{"compound": "(0001)-oriented Ag3Te surface", "space_group": "P6_3/mmc, no. 194", "system": "9.5 Å film", "method": "r2SCAN", "mean distance to the nearest neighbour [Å]": 2.891, "distance between the film's outermost nuclei [Å]": 7.039, "shortest distance between two atoms [Å]": 2.832}
{"compound": "ZrCl", "space_group": "P-3m1", "system": "sheet, 2 layers", "method": "r²SCAN+D3(BJ)", "mean distance to the nearest neighbour [Å]": 2.632, "height between the outermost atoms [Å]": 15.27, "mean spacing of the layers [Å]": 9.172}
{"compound": "(110)-oriented MnCoGa surface", "space_group": "I4mm, no. 107", "system": "4.2 Å film", "method": "PBEsol", "mean distance to the nearest neighbour [Å]": 2.381, "distance between the film's outermost nuclei [Å]": 2.574, "shortest distance between two atoms [Å]": 2.330}
{"compound": "Mg2PtPd3", "space_group": "Cmmm", "system": "(010) surface, 12.1 Å film", "method": "r2SCAN", "mean distance to the nearest neighbour [Å]": 2.719, "distance between the film's outermost nuclei [Å]": 10.11, "shortest distance between two atoms [Å]": 2.683}